crystal; symmetry; system; functional; remark; result
rhombohedral La₂PTe; R3m, #160; -; r²SCAN+SOC; -; "density of states within about 0.2 eV of the Fermi level 0.623 states/eV per atom; mean Fermi velocity 3.170 10⁵ m/s"
tetragonal Ba₃Mg₂(101) surface; P4/mmm, #123; d_slab = 12.6 Å; r2SCAN; -; density of states within about 0.2 eV of the Fermi level 1.163 states/eV per atom
rhombohedral AlBiS₂; R-3m, #166; -; r2SCAN; -; density of states within about 0.2 eV of the Fermi level 0.110 states/eV per atom
trigonal Y₃Zn₂Ga; P-3m1, #164; -; r2SCAN; -; density of states within about 0.2 eV of the Fermi level 0.720 states/eV per atom
orthorhombic Sc₂CuS; Cmcm, #63; -; MS-B86bl; -; density of states within about 0.2 eV of the Fermi level 0.502 states/eV per atom
tetragonal VFePtPd(100) surface; I-4m2, #119; d_slab = 5.6 Å; PBEsol; doubtful; "density of states within about 0.2 eV of the Fermi level 1.251 states/eV per atom; spin polarisation near the Fermi level -49.33 %; largest spin moment on one atom 2.834 μB"
PuPt2Si2; P4/nmm; (100) surface, 8.4 Å film; r2SCAN; not the ground state; "density of states within about 0.2 eV of the Fermi level 0.673 states/eV per atom; spin polarisation near the Fermi level 57.61 %; largest spin moment on one atom 5.170 μB"
La3GeN; P4/mbm; (100) surface, 10.5 Å film; HSE06; -; density of states within about 0.2 eV of the Fermi level 0.634 states/eV per atom
orthorhombic Ti₃MoCo₂Si₃(010) surface; Amm2, #38; d_slab = 16.1 Å; r2SCAN; -; density of states within about 0.2 eV of the Fermi level 0.662 states/eV per atom
tetragonal SrCa₂Pd₂(100) surface; P4/mbm, #127; d_slab = 3.9 Å; r²SCAN+SOC; doubtful; density of states within about 0.2 eV of the Fermi level 0.373 states/eV per atom
cubic MgTiZn₂; Fm-3m, #225; -; mBEEF; -; "density of states within about 0.2 eV of the Fermi level 0.493 states/eV per atom; mean Fermi velocity 3.822 10⁵ m/s"
orthorhombic Sc₂Ag₃Ga₂(100) surface; Cmmm, #65; d_slab = 10.3 Å; HSE06; -; density of states within about 0.2 eV of the Fermi level 0.459 states/eV per atom
monoclinic titanium disulfide; C2/m, #12; two-dimensional (2D) nanosheet, 3 monolayers; LDA; -; density of states within about 0.2 eV of the Fermi level 0.169 states/eV per atom
tetragonal NbNi₂(001) surface; I4/mmm, #139; d_slab = 15.6 Å; MS1; doubtful: the average over energy may be far from the value at the Fermi level itself, and can even change the other way; density of states within about 0.2 eV of the Fermi level 0.666 states/eV per atom
orthorhombic V₂WSi₆; C222, #21; -; HISS; -; density of states within about 0.2 eV of the Fermi level 0.213 states/eV per atom
rhombohedral BaAu₂Sn(10-10) surface; R-3m, #166; d_slab = 8.2 Å; r²SCAN+SOC; -; density of states within about 0.2 eV of the Fermi level 0.340 states/eV per atom